Calculated properties

r2SCAN run on tantalum oxyphosphate (Cc, #9) finished: hole effective mass at 3° from [10−1] = 1.8 m_0, hole effective mass at 3° from [101] = 4.7 m_0, effective hole mass parallel to b = 12 m_0
r2SCAN+rVV10 shifted to the HSE06 gap run on CsRbPtH2 (R3m, #160) finished: photon energy hν at the 1 per micron onset of direct absorption = 3.37 eV, calculated onset–gap separation (E_onset − E_gap) = 0.14 eV, photon energy hν at the 10 per micron onset of direct absorption = 3.53 eV, optical absorption coefficient for vertical transitions at a wavelength of 589 nm = 0.00 per μm, photovoltaic efficiency limit of a 0.5 μm film from direct optical transitions = 1.8 %
r2SCAN+rVV10 run on In2GeTe (I-42d, #122) finished: bulk modulus B = 45 GPa
r2SCAN run on HfZn3 (R-3m, #166) finished: cell volume per atom = 16 Å3/atom
r2SCAN run on Pd2Pt3Ge2 (C2/m, #12) finished: ε′(633 nm) = -2.3, Im(ε) at 633 nm = 16
r2SCAN run on LaSc2S4 (Cmcm, #63) finished: absorption cross section per particle volume (C_abs/V) for a small sphere immersed in water, 400 to 700 nm = 2.0 μm²/μm³, absorption cross section per particle volume (C_abs/V) for a small sphere immersed in water, 700 to 1350 nm = 14 μm²/μm³
r2SCAN run on Y6Mg5In (Cmmm, #65) finished: perceptual lightness L* = 78, a* coordinate in CIELAB color space = 1, CIELAB b* = 0.00, CIELAB chroma C* = 1
r2SCAN run on Ba2RhN2 (I4/mmm, #139) finished: EFG tensor eigenvalue Vzz for Ba = 7.56 ×10²¹ V/m², EFG asymmetry (Ba) = 0.02, modulus of the barium nuclear quadrupole coupling e²Qq/h = 43.2 MHz, highest NQR transition frequency for Ba = 21.6 MHz, EFG tensor eigenvalue Vzz for Rh = -20.0 ×10²¹ V/m², EFG asymmetry (Rh) = 0.24
r2SCAN run on Pd3SnSb2 (P21/m) finished: cell volume per atom = 20 Å3/atom
r2SCAN run on Tl2TcF6 (P-3m1, #164) finished: ab-plane effective electron mass = 27 m_0
HSE06 run on CsHfPS5 (P-1, #2) finished: calculated bandgap energy = 3.0 eV
r2SCAN run on Y2MgZrO6 (P21/c, #14) finished: K/G = 1.98, P-wave velocity VP = 7.05 km/s, sound velocity vT (shear mode) = 3.87 km/s, average sound velocity = 4.31 km/s, Debye temperature = 558 K, minimum lattice contribution to the thermal conductivity = 1.6 W/m·K